{"formula": "orthorhombic Sr₄AuCu₃", "sg": "Pmm2", "xc": "MS0", "remark": "doubtful: it includes the strain energy of another functional's geometry", "enthalpy of formation [eV atom⁻¹]": -0.23}
{"formula": "orthorhombic Fe₂PtNi₉", "sg": "Cmmm", "xc": "EAM (force field)", "bulk modulus K [GPa]": 179}
{"formula": "rhombohedral HfNF", "sg": "R3̄m", "xc": "r²SCAN", "enthalpy of formation [eV atom⁻¹]": -2.80}
{"formula": "orthorhombic Mg₅Cd", "sg": "Amm2", "xc": "HSE06", "remark": "doubtful", "mean density of states in a window of roughly ±0.2 eV centred on E_F [states/eV per atom]": 0.292}
{"formula": "HgCd2S2Se", "sg": "I4mm", "xc": "vdW-DF3-opt2", "mean density of states in a window of roughly ±0.2 eV centred on E_F [states/eV per atom]": 0.345}
{"formula": "Hf3Mn4Al", "sg": "R-3m", "xc": "v2-sregTM", "net magnetic moment μ [μB/atom]": 0.62}
{"formula": "monoclinic KAuTeSe₂", "sg": "C2/c", "xc": "PET-OMat-S+D3(BJ) (machine-learned potential)", "remark": "without LO-TO splitting", "highest-frequency Γ mode without LO–TO splitting [cm-1]": 227}
{"formula": "trigonal ordered Mg₀.₂₅Zn₀.₇₅S", "sg": "P3m1", "xc": "GGA-PBEsol", "softest optical mode frequency at q = 0 (negative if unstable) [cm-1]": 48.80, "mean electronic dielectric constant ε_∞": 5.518, "directionally averaged long-wavelength refractive index": 2.349, "Δn (n_e − n_o)": -0.019}
{"formula": "monoclinic Ge₂MnSe₄", "sg": "C2/m", "case": "spins up-up-down", "xc": "GGA-PBEsol", "net magnetic moment μ [μB/atom]": 0.12}
{"formula": "Au3AgIn3Sn2", "sg": "C2221", "xc": "HSE06", "calculated electronic band gap [eV]": 0.00}
{"formula": "tetragonal BeCN₂", "sg": "I4̄2d", "xc": "GLLB-SC", "calculated min. direct gap [eV]": 6.949}
{"formula": "monoclinic purple tungsten oxide", "sg": "P2/m", "case": "+1.5% biaxial strain in the (001) plane, other dimensions held", "xc": "BLYP", "calculated electronic band gap [eV]": 0.00}